Calculated properties

| crystal | system | method | remark | result |
|---|---|---|---|---|
| substitutional Sn at the Si site 4.2 Å below the Ru/Si-terminated CsCl-type RuSi(110) surface | - | rev-vdW-DF2 | - | Δz of Sn from the topmost clean-surface atoms (positive outward) -4.18 Å; displacement Δr of Sn from its nominal lattice site 0.04 Å; minimum Sn–Ru interatomic distance 2.60 Å; minimum Sn–Si interatomic distance 2.97 Å; Sn Bader charge 0.76 e; maximum relaxation distance of any host atom 0.15 Å |
| Sn in place of one Al atom 4.0 Å below the Al-terminated Al3Ta(110) surface | - | rev-vdW-DF2 | - | Δz of Sn from the topmost clean-surface atoms (positive outward) -3.93 Å; displacement Δr of Sn from its nominal lattice site 0.04 Å; minimum Sn–Ta interatomic distance 2.75 Å; minimum Sn–Al interatomic distance 2.91 Å; Sn Bader charge -0.72 e; maximum relaxation distance of any host atom 0.09 Å |
| Sn_Mo in MoSi2(112) (tetragonal, Si-terminated, site depth 3.1 Å) | - | rev-vdW-DF2 | metastable, as a structure with a displaced host atom lies lower | Δz of Sn from the topmost clean-surface atoms (positive outward) -2.69 Å; displacement Δr of Sn from its nominal lattice site 0.39 Å; minimum Sn–Si interatomic distance 2.76 Å; minimum Sn–Mo interatomic distance 2.96 Å; Sn Bader charge 0.33 e; maximum relaxation distance of any host atom 1.10 Å |
| one tin atom incorporated on the iridium sublattice of IrSi at 3.5 Å below the silicon-terminated (011) face | lattice constants ordered b < a < c | rev-vdW-DF2 | a whole plane shifted sideways, so it may depend on the slab's size; metastable, as a structure with a displaced host atom lies lower | Δz of Sn from the topmost clean-surface atoms (positive outward) -3.29 Å; displacement Δr of Sn from its nominal lattice site 0.24 Å; minimum Sn–Si interatomic distance 2.63 Å; minimum Sn–Ir interatomic distance 2.70 Å; Sn Bader charge 0.65 e; maximum relaxation distance of any host atom 0.55 Å |
| substitutional Sn at the Co site 4.3 Å below the Co/Si-terminated CoSi(100) surface | - | rev-vdW-DF2 | - | Δz of Sn from the topmost clean-surface atoms (positive outward) -4.27 Å; displacement Δr of Sn from its nominal lattice site 0.08 Å; minimum Sn–Si interatomic distance 2.57 Å; minimum Sn–Co interatomic distance 2.59 Å; Sn Bader charge 0.41 e; maximum relaxation distance of any host atom 0.39 Å |
| substitutional Sn at the Al site 4.1 Å below the Al/Co-terminated CoAl(110) surface | - | rev-vdW-DF2 | - | Δz of Sn from the topmost clean-surface atoms (positive outward) -4.08 Å; displacement Δr of Sn from its nominal lattice site 0.04 Å; minimum Sn–Co interatomic distance 2.50 Å; minimum Sn–Al interatomic distance 2.88 Å; Sn Bader charge 0.16 e; maximum relaxation distance of any host atom 0.10 Å |
| Sn in place of one Mo atom 4.0 Å below the stepped Mo(321) surface | - | rev-vdW-DF2 | - | Δz of Sn from the topmost clean-surface atoms (positive outward) -4.00 Å; displacement Δr of Sn from its nominal lattice site 0.02 Å; minimum Sn–Mo interatomic distance 2.79 Å; Sn Bader charge -0.14 e; maximum relaxation distance of any host atom 0.10 Å |